lime (CaO), (100) facet, outermost layer CaO, subsurface CaO by DFT (r2SCAN) → filled surface-state level above E_v 0.14 eV, surface LUMO depth below the bulk conduction band minimum 0.57 eV, isotropic part of the surface stress tensor (positive for tension) 2.0 N/m
CsSb(PO4)2 (space group P-3), (10-11) facet, outermost layer a half layer of Cs, subsurface O by DFT (r2SCAN) → filled surface-state level above E_v 0.57 eV, surface LUMO depth below the bulk conduction band minimum 0.15 eV, isotropic part of the surface stress tensor (positive for tension) 0.9 N/m
CsFe2Se3 (space group Cmcm), (130) surface, ending in Se over Se by r2SCAN+rVV10 → filled surface-state level above E_v 0.38 eV, isotropic part of the surface stress tensor (positive for tension) 0.0 N/m
Ba2ZnSe3 (space group Pnma), (101) facet, outermost layer Ba, subsurface 2 Se and Se by r2SCAN+rVV10 → filled surface-state level above E_v 0.41 eV, isotropic part of the surface stress tensor (positive for tension) -0.2 N/m